First-principles data

Sn3Cu2Ag2Pd5 in No. 44, -2.4% uniaxial strain along [001]
functional: DFT-HSE06
density of states N(E) averaged over approximately E_F ± 0.4 eV: 0.298 states/eV per atom

NpSi3 in No. 123, +0.8% biaxial strain in the (001) plane
functional: PBEsol+SOC
density of states N(E) averaged over approximately E_F ± 0.4 eV: 0.998 states/eV per atom
largest on-site spin moment: 1.389 μ_B
magnitude of the largest atomic orbital magnetic moment: 1.116 μ_B

ordered Mg0.5Zn0.5ZrPt2 in No. 160, R3m order with 25% unlike pairs
functional: r2SCAN+SOC
density of states N(E) averaged over approximately E_F ± 0.4 eV: 0.470 states/eV per atom

Ni6PdPt2Fe3 in No. 25
functional: DFT-HSE06
density of states N(E) averaged over approximately E_F ± 0.4 eV: 0.243 states/eV per atom
spin polarization near the Fermi level: -18.56 %
largest on-site spin moment: 3.635 μ_B

Ni2La3N6 in No. 139
functional: AM05
remark: not the ground state; doubtful
density of states N(E) averaged over approximately E_F ± 0.4 eV: 0.923 states/eV per atom

Zn2NiCo11Ru2 in No. 139, -2% biaxial strain in the (001) plane
functional: SOGGA11
density of states N(E) averaged over approximately E_F ± 0.4 eV: 1.636 states/eV per atom
spin polarization near the Fermi level: -19.68 %
largest on-site spin moment: 1.156 μ_B

SnMoS4 in Pmma
functional: DFT-PBEsol
remark: doubtful: the cell's symmetry or starting geometry may have kept it from a lower structure
density of states N(E) averaged over approximately E_F ± 0.4 eV: 0.344 states/eV per atom

orthorhombic Al6Mn, -1.6% uniaxial strain along [010]
functional: DFT-r2SCAN
density of states N(E) averaged over approximately E_F ± 0.4 eV: 0.298 states/eV per atom
E(ε) − E(0): 2.300 meV atom⁻¹
uniaxial stress (tension positive): -3.092 GPa

In2AuAgTe8 in No. 2
functional: DFT-PBEsol
density of states N(E) averaged over approximately E_F ± 0.4 eV: 0.510 states/eV per atom

ordered Zr0.5Ti1.5CoNiGe2 in No. 6
functional: r2SCAN+rVV10
density of states N(E) averaged over approximately E_F ± 0.4 eV: 0.681 states/eV per atom

Sn2TaPb3O9 in No. 164
functional: DFT-r2SCAN
density of states N(E) averaged over approximately E_F ± 0.4 eV: 0.268 states/eV per atom

Ni3CuBa2P8 in No. 115, -3.6% uniaxial strain along [110]
functional: DFT-r2SCAN
density of states N(E) averaged over approximately E_F ± 0.4 eV: 0.318 states/eV per atom
E(ε) − E(0): 8.895 meV atom⁻¹
uniaxial stress (tension positive): -4.498 GPa